| Crystal | Functional | Remark | Result |
|---|---|---|---|
| P-6m2 NbN(10-10) on R-3m Ba3V2O8(0001), fit 2 | r2SCAN+rVV10 with HSE06 band edges | this method failed a lab check: a barrier's change between two metals on one substrate | electron barrier 4.43 eV; hole barrier 0.909 eV |
| 3C-Ag(100)/rhombohedral ScAlCO(101̄1) contact | r2SCAN+rVV10 with HSE06 band edges | this method failed a lab check: a barrier's change between two metals on one substrate | electron barrier 0.717 eV; hole barrier 0.451 eV |
| amorphous Si1O1.22N0.52 on GaN | r2SCAN with hybrid band edges | a learned potential made the glass; this method failed a lab check: barrier for electrons | electron barrier 3.23 eV |
| tetragonal Mo₃B₂(100)/cubic MgSe₂(110) contact | r2SCAN+rVV10 with HSE06 band edges | this method failed a lab check: a barrier's change between two metals on one substrate | electron barrier 1.24 eV; hole barrier 1.42 eV |
| face-centered cubic Pt(100)/tetragonal SrMoO₄(001) contact | r2SCAN+rVV10 with HSE06 band edges | this method failed a lab check: a barrier's change between two metals on one substrate | electron barrier 1.39 eV; hole barrier 3.80 eV |
| Pm-3m ZrRh3(100) on F-43m LiAlGe(100) | r2SCAN+rVV10 with HSE06 band edges | this method failed a lab check: a barrier's change between two metals on one substrate | electron barrier 0.250 eV; hole barrier 0.0753 eV |
| full-Heusler Co₂FeGa(110)/orthorhombic PrScO₃(100) contact | r2SCAN+rVV10 with HSE06 band edges | this method failed a lab check: a barrier's change between two metals on one substrate; 4f levels left out | electron barrier 2.65 eV; hole barrier 3.41 eV |
| In(101) on TiO2(101) (anatase structure) | r2SCAN+rVV10 with HSE06 band edges | - | electron barrier 0.109 eV |
| InAs(100) with a Sr overlayer | r2SCAN with HSE06 band edges | this method failed a lab check: a barrier's change between two contacts on one III–V crystal; this method failed a lab check: a barrier's change between two nitrides or other such compounds on Si or Ge | electron barrier -0.889 eV; hole barrier 1.14 eV |
| P63/mmc Zr(10-11) on Pm-3m SrZrO3(110) | r2SCAN+rVV10 with HSE06 band edges | this method failed a lab check: a barrier's change between two metals on one substrate | electron barrier 0.395 eV; hole barrier 4.45 eV |
| P63/mmc Ti(0001) on P63/mmc GaSe(0001) | r2SCAN+rVV10 with HSE06 band edges | this method failed a lab check: a barrier's change between two metals on one substrate | electron barrier 1.71 eV; hole barrier 0.0819 eV |
| monolayer α-In2Se3 (tetrahedral In down) on TaN(110) | r2SCAN+rVV10 with HSE06 band edges | the sheet didn't stay whole; this method failed a lab check: a barrier's change between two contacts, against spectra | electron barrier 0.527 eV; hole barrier 1.01 eV |
| face-centered cubic Pd(111)/hexagonal GaS(0001) contact | r2SCAN+rVV10 with HSE06 band edges | this method failed a lab check: a barrier's change between two metals on one substrate | electron barrier 0.900 eV; hole barrier 1.38 eV |
| trigonal TiTe₂(0001)/rhombohedral MgAl₂Se₄(0001) contact | r2SCAN+rVV10 with HSE06 band edges | this method failed a lab check: a barrier's change between two metals on one substrate | electron barrier 1.50 eV; hole barrier 0.458 eV |
| face-centered cubic Al(110)/InSe(0001) [P6₃/mmc] contact | r2SCAN+rVV10 with HSE06 band edges | this method failed a lab check: a barrier's change between two metals on one substrate | electron barrier -0.262 eV; hole barrier 1.38 eV |
| 3C-Ag(110)/tetragonal AgAlSe₂(101) contact | r2SCAN+rVV10 with HSE06 band edges | this method failed a lab check: a barrier's change between two metals on one substrate | electron barrier 1.15 eV; hole barrier 1.16 eV |
| Bi(0001) on Ga2O3(01−12) (corundum structure) | r2SCAN+rVV10 with HSE06 band edges | - | electron barrier 1.59 eV |
| Au on InGaP2(110) | r2SCAN with HSE06 band edges | this method failed a lab check: a barrier's change between two contacts on one III–V crystal; this method failed a lab check: a barrier's change between two nitrides or other such compounds on Si or Ge | electron barrier 1.08 eV; hole barrier 0.654 eV |
| tetragonal Nb₃Si₂(100)/scheelite-type CaWO₄(101) contact | r2SCAN+rVV10 with HSE06 band edges | this method failed a lab check: a barrier's change between two metals on one substrate | electron barrier 0.597 eV; hole barrier 4.98 eV |
| AlP(110) with a Ti overlayer | r2SCAN with HSE06 band edges | this method failed a lab check: a barrier's change between two contacts on one III–V crystal; this method failed a lab check: a barrier's change between two nitrides or other such compounds on Si or Ge | electron barrier 0.418 eV; hole barrier 1.84 eV |
| face-centered cubic Au(110)/trigonal AlPO₄(101̄0) contact, coincidence cell 2 | r2SCAN+rVV10 with HSE06 band edges | this method failed a lab check: a barrier's change between two metals on one substrate | electron barrier 1.48 eV; hole barrier 6.37 eV |
| orthorhombic Ni₂Si(101)/rhombohedral MoS₂(0001) contact | r2SCAN+rVV10 with HSE06 band edges | this method failed a lab check: a barrier's change between two metals on one substrate | electron barrier 0.568 eV; hole barrier 0.843 eV |
| face-centered cubic Au(110)/orthorhombic Al₂TiO₅(010) contact | r2SCAN+rVV10 with HSE06 band edges | this method failed a lab check: a barrier's change between two metals on one substrate | electron barrier 0.788 eV; hole barrier 3.93 eV |
| I41md NbP(001) on Pa-3 SrN2O6(100) | r2SCAN+rVV10 with HSE06 band edges | this method failed a lab check: a barrier's change between two metals on one substrate | electron barrier 1.05 eV; hole barrier 4.73 eV |